DFT results

Formula; Symmetry; Functional; Density [g/cm³]; Energy above competing phases [meV/atom]
Ni2GeTc2TeO14; P-31c; r²SCAN+U+rVV10; 4.91; 11